Computed values

PET-OMAD-S (machine-learned potential) run on Sc4CuAg3 in Im-3m finished: modulus of rigidity (Hill average) = 33.92 GPa, Young's modulus E in the Hill approximation = 90.07 GPa, largest normal-mode wavenumber at the simulation cell's Brillouin-zone center = 228.7 1/cm, ΔH_mix relative to ScAg (Pm-3m) and ScCu (Pm-3m) = 19.54 meV atom⁻¹, νH = 0.328, polycrystalline longitudinal sound velocity = 4.583 km/s
PET-OMat-S (machine-learned potential) run on InSSb in P2₁/m, no. 11 finished: modulus of rigidity (Hill average) = 11.45 GPa, Young's modulus E in the Hill approximation = 27.78 GPa, νH = 0.213, polycrystalline longitudinal sound velocity = 2.496 km/s, aggregate shear-wave velocity VS = 1.507 km/s, ΘD (elastic) = 160.6 K